Computed values

Task: estimate the DFT-r2SCAN result for MgSrPdAg (space group R3m).
Answer: electron-phonon resistivity at 300 K 8.7 uOhm cm

Task: estimate the DFT-PBEsol result for CdNbCu₄ (space group F4̄3m) (remark: without LO-TO splitting).
Answer: top zone-centre optical mode 343 1/cm

Q: What does DFT-HSE06 give for TlMgScCl₆ (space group P312) (remark: without LO-TO splitting)?
A: The top zone-centre optical mode is 333 1/cm.

Q: What does DFT-r2SCAN give for MnAl (space group P4/mmm) (at 5 GPa) (remark: doubtful)?
A: The V/N is 13.2 Å³ per atom.